Calculated properties

Calculations on the gas-phase reaction Ge2H6 + HF → GeH3F + GeH4 with r2SCAN-D4//PBE0-D3(BJ) (remark: not checked against measurements; the barrier from the reactants' complex may be much higher) yield an activation enthalpy at 298 K (one step, from separated reactants) of 158.7 kJ/mol. With ωB97M-V//ωB97X-D3(BJ), we obtain for the gas-phase protolysis Zn(C2H5)2 + HCl → Zn(C2H5)Cl + C2H6 (remark: this method missed its lab check on activation energies) an activation enthalpy at 298 K (from separated reactants, singlet path) of 23.1 kJ/mol.